Simulation summary

We ran DFT-PBEsol on NbHfO₄ [P4̄m2] (ε_[001] = +2.4%, uniaxial) and found that its electronic density of states near the Fermi level (within about 0.2 eV) is 0.649 states/eV per atom, its E(ε) − E(0) is 4.936 meV atom⁻¹ and its σ (uniaxial, tension positive) is 6.495 GPa.
When ZrMoCN [P3m1, No. 156] (-3% strain applied along the [0001] axis) is calculated with DFT (LDA), the electronic density of states near the Fermi level (within about 0.2 eV) is 0.680 states/eV per atom, the avg. Fermi velocity v<sub>F</sub> is 3.140 10⁵ m/s and the σ (uniaxial, tension positive) is -9.155 GPa.
We ran DFT (LDA) on a sheet of HfSeTe (on the lattice of MoSeTe) and found that its electronic density of states near the Fermi level (within about 0.2 eV) is 0.409 states/eV per atom.
We ran DFT-PBEsol on WMo [Cmme] (+1.5% biaxial strain in the (001) plane, other dimensions held) and found that its electronic density of states near the Fermi level (within about 0.2 eV) is 0.552 states/eV per atom, its avg. Fermi velocity v<sub>F</sub> is 7.257 10⁵ m/s, its E(ε) − E(0) is 13.28 meV atom⁻¹ and its mean in-plane stress (negative in compression) is 9.637 GPa.
We ran DFT (LDA) on NaAgSn [P6<sub>3</sub>/mmc, No. 194] and found that its electronic density of states near the Fermi level (within about 0.2 eV) is 0.393 states/eV per atom.
We ran WC on MoCoSi [P-62m, No. 189] (-0.75% strain applied along the [11-20] axis) and found that its electronic density of states near the Fermi level (within about 0.2 eV) is 1.122 states/eV per atom.
We ran r2SCAN+rVV10 on Al<sub>4</sub>C<sub>2</sub>Ge [R3m, No. 160] and found that its electronic density of states near the Fermi level (within about 0.2 eV) is 0.223 states/eV per atom.
We ran DFT (LDA) on tungsten and found that its electronic density of states near the Fermi level (within about 0.2 eV) is 0.475 states/eV per atom and its avg. Fermi velocity v<sub>F</sub> is 8.299 10⁵ m/s.
We ran AM05 on K2NiF4-type potassium tetrafluorocobaltate(II) [I4/mmm, No. 139] and found that its electronic density of states near the Fermi level (within about 0.2 eV) is 0.703 states/eV per atom, its spin polarisation of the electronic states near the Fermi level is -99.98 % and its maximum local spin moment is 2.665 μB.
We ran DFT (LDA) on Co<sub>2</sub>Au<sub>3</sub>In<sub>3</sub> [P3m1, No. 156] and found that its electronic density of states near the Fermi level (within about 0.2 eV) is 0.522 states/eV per atom, its spin polarisation of the electronic states near the Fermi level is -20.65 % and its maximum local spin moment is 1.558 μB.
When LiSc [P4/nmm, No. 129] (ordered, space group P4/nmm, 17% unlike pairs) is calculated with r2SCAN+D3(BJ), the electronic density of states near the Fermi level (within about 0.2 eV) is 1.202 states/eV per atom.
When Al<sub>3</sub>BN<sub>2</sub>As<sub>2</sub> [Pmm2, No. 25] is calculated with DFT (LDA), the electronic density of states near the Fermi level (within about 0.2 eV) is 0.202 states/eV per atom.
We ran DFT (LDA) on NaLaTa<sub>2</sub>O<sub>6</sub> [P4/mmm, No. 123] and found that its electronic density of states near the Fermi level (within about 0.2 eV) is 0.274 states/eV per atom.
We ran DFT-PBE on GeTiCSn [P3m1, No. 156] (using the GeSiCSn cell parameters) and found that its electronic density of states near the Fermi level (within about 0.2 eV) is 0.265 states/eV per atom and its avg. Fermi velocity v<sub>F</sub> is 1.929 10⁵ m/s.
When dhcp aluminum is calculated with DFT (LDA), the electronic density of states near the Fermi level (within about 0.2 eV) is 0.402 states/eV per atom and the avg. Fermi velocity v<sub>F</sub> is 13.02 10⁵ m/s.
We ran DFT-PBE on ZrTa<sub>2</sub>NbN<sub>4</sub> [Cmmm, No. 65] (external pressure of 3 GPa) and found that its electronic density of states near the Fermi level (within about 0.2 eV) is 0.384 states/eV per atom.
We ran DFT-PBEsol on MnP-type nickel monosilicide [Pnma, No. 62] ((001)-plane biaxial strain: +1%) and found that its electronic density of states near the Fermi level (within about 0.2 eV) is 0.245 states/eV per atom, its E(ε) − E(0) is 2.557 meV atom⁻¹ and its mean in-plane stress (negative in compression) is 3.186 GPa.
We ran PW91+SOC on theta-TaN [P-6m2] and found that its electronic density of states near the Fermi level (within about 0.2 eV) is 0.024 states/eV per atom.
We ran DFT-PBEsol on La3Al [Pm-3m] (on the lattice of La3In) and found that its electronic density of states near the Fermi level (within about 0.2 eV) is 1.449 states/eV per atom and its avg. Fermi velocity v<sub>F</sub> is 2.930 10⁵ m/s.
We ran DFT-PBEsol on CsGe [Cmcm, No. 63] and found that its electronic density of states near the Fermi level (within about 0.2 eV) is 0.628 states/eV per atom.
When MnZnO<sub>2</sub> [Pmc2<sub>1</sub>, No. 26] is calculated with WC (remark: doubtful), the electronic density of states near the Fermi level (within about 0.2 eV) is 0.074 states/eV per atom and the spin polarisation of the electronic states near the Fermi level is 75.25 %.
We ran DFT-PBEsol on MgCu2-type SrAl2 [Fd-3m] and found that its electronic density of states near the Fermi level (within about 0.2 eV) is 0.504 states/eV per atom, its Voigt–Reuss–Hill shear modulus is 39.90 GPa, its VRH-averaged elastic modulus E is 95.17 GPa, its elastic modulus C<sub>11</sub> is 101.5 GPa, its elastic modulus C<sub>12</sub> is 26.69 GPa and its elastic modulus C<sub>44</sub> is 41.67 GPa.
When MoVP<sub>2</sub> [Imm2, No. 44] (using the NbVP<sub>2</sub> cell parameters) is calculated with DFT-PBE, the electronic density of states near the Fermi level (within about 0.2 eV) is 0.586 states/eV per atom and the avg. Fermi velocity v<sub>F</sub> is 3.344 10⁵ m/s.
We ran DFT-r2SCAN on MnFeSb [P-62m, No. 189] and found that its electronic density of states near the Fermi level (within about 0.2 eV) is 0.687 states/eV per atom, its spin polarisation of the electronic states near the Fermi level is -33.03 % and its maximum local spin moment is 3.704 μB.